Computed values

At the r²SCAN+rVV10 level, the reaction Ge-Se + NH3 → Ge-NH2 + H-Se of one molecule with one Ge-Se bond in amorphous GeSe (at one 2.4 Å bond picked as typical, with the attacked Ge bonded to 2 Se and 2 Ge, and the leaving Se to 2 Ge at an angle of 96° to the bond) (remark: this method missed its lab check on reaction energies; a learned potential made the glass; other bonds change too; the attacked bond doesn't fully break) shows a reaction energy (from the free gas and the empty glass, negative if favourable) of 1.30 eV.
According to optB88-vdW//rev-vdW-DF2, the elementary step CHCHCCHCHCHCCH* + O* → CHCHCCHCHCHCC* + OH* on Rh(100) (remark: not checked against measurements) has a reaction energy (each species adsorbed separately) of 0.21 eV.
According to r²SCAN+rVV10//rev-vdW-DF2, the reaction Mo(HN(CH3)2)(N(CH3)2)3(NH2)* → Mo(N(CH3)2)3(NH2)* + HN(CH3)2* on Mo/N-terminated β-Mo2N(001) (remark: this method puts whole depositions too far uphill; may include the slab's own magnetism) has a reaction energy (each species adsorbed separately) of -0.73 eV.
According to rev-vdW-DF2//r²SCAN+rVV10, the reaction O-H* + O-ZnCl* → (O)2Zn* + HCl (later ligand exchange; following O-H* + ZnCl2 → O-ZnCl* + HCl; the grafted Zn is bonded to one O and one OH of the surface) on hydroxylated wurtzite ZnO(0001), with 5.6 bridging OH per nm² (simulation cell of area 1.08 nm²) (remark: not checked against measurements; the polar slab has an unscreened field) has a reaction energy (to the separated products) of 2.61 eV, a reaction energy (to the separated products, at the best site found) of 2.55 eV, a reaction energy (to the adsorbed products, before desorption) of 2.24 eV and a desorption energy of the gaseous product of 0.38 eV.